First-principles data

[r²SCAN] amorphous InGaZnO4 of low density (5.24 g/cm³), In atom (bonded to 5 O at 2.07 to 2.26 Å), defect-free, quenched sample 5 (remark: such values missed their lab check, which had only other elements; a learned potential made the glass): quadrupole coupling C_Q of ¹¹⁵In = 206 MHz, field-gradient asymmetry η = 0.87